Calculated properties

At the Meep, on r2SCAN with the gap of HSE06 level, Re2MnCuSi5 (Imm2) shows a 365 nm extinction ratio as a wire-grid polarizer of 43.0 dB and a 365 nm transmittance as a wire-grid polarizer of 51 %.
At the DFT-r2SCAN level, LiLa2Lu5Pd4 (P4/mmm) shows a maximum phonon frequency ω_max at the Gamma point (no NAC) of 275 cm⁻¹, a minimum optical vibrational frequency of 22 cm⁻¹ and a La vibrational wavenumber (in phase with its own images) of 62 cm⁻¹.